Computed values

Task: estimate the r2SCAN result for Mo at the coincidence interface of Ir(111) with β-Si3N4(0001) (most stable site, one solute atom per 1.60 nm², matched at 25:3 surface cells, rotated by 30°, Si3N4 strained by 3.2% and 3.2%) (remark: an idealized interface, with no sites tried inside the Si3N4).
Answer: shortest Mo-N distance from the solute 2.00 Å, shortest Mo-Ir distance from the solute 2.58 Å, shortest Mo-Si distance from the solute 2.72 Å, Bader charge of the Mo solute 1.40 e, Hirshfeld magnetic moment of the Mo solute 0.00 μB and Voronoi volume of the Mo solute 13.9 Å³